Calculated properties

## InGaZnO4 in the amorphous state, O atom (bonded to 1 In, 1 Ga and 3 Zn; 3.14 Å from the defect) at interstitial H (charge -1; as a hydroxyl; nearest metals Ga at 2.2 Å, Zn at 2.3 Å, Ga at 2.7 Å, Ga at 2.7 Å and In at 3.0 Å)
LAK on r2SCAN geometries results
remark: such values missed their lab check; a learned potential made the glass; metals trap two of the electrons, and in HSE06 such forms are almost never as stable as charge +1
quadrupole coupling C_Q of ¹⁷O: 2.33 MHz